| formula | space group | system | method | DOS within ~0.2 eV of E$_{F}$ [states/eV per atom] |
|---|---|---|---|---|
| In$_{3}$NiPt$_{2}$La$_{3}$(10-10) surface | P-62m, No. 189 | 19.7 Å film | HISS | 0.627 |
| Au$_{3}$Sr(11-20) surface | R-3m, No. 166 | 9.3 Å film | HSE06 hybrid DFT | 0.235 |
| RhPt8Pd2 | C2/m | (001) surface, 11.9 Å film | HSE06 hybrid DFT | 1.144 |
| Ti$_{3}$HfP$_{2}$(100) surface | I4mm, No. 107 | 7.2 Å film | r2SCAN+SOC | 0.986 |